compound; space group; theory; DFT energy gap shift ΔEg on adopting the C1_b (half-Heusler) structure [eV]; ΔV/V_initial (initial phase → half-Heusler) [%]
NaPZn; P6₃/mmc, #194; the relaxation of a second structure type (r²SCAN); -0.56; -6.1
AgNaSe; P4/nmm, #129; the relaxation of a second structure type (r²SCAN); -0.01; 5.7